We ran DD-PBE0 on V_O in amorphous In-Ga-Zn-O (In:Ga:Zn = 4:1:1 at. ratio) (remark: a learned potential made the glass; not checked against measurements; some of its traps are shallow in r2SCAN, and may ionise in a larger cell) and found that its sample-to-sample standard deviation of the ε(+2/0) charge transition level, each charge state at its most stable site is 0.17 eV.

We ran HSE on H_i in a-In-Ga-Zn-O (In:Ga:Zn = 1:3:6) (remark: a learned potential made the glass; not checked against measurements; the RPA puts such levels lower in energy; some of its traps are shallow in r2SCAN, and may ionise in a larger cell) and found that its sample-to-sample standard deviation of the ε(+1/-1) charge transition level, each charge state at its most stable site is 0.25 eV.